| formula | symmetry | system | theory | ionization potential [eV] |
|---|---|---|---|---|
| trigonal Cl2 I1 K3 (11-20) | P-3m1, no. 164 | 11.4 Å thick layer | DFT-LDA | 5.39 |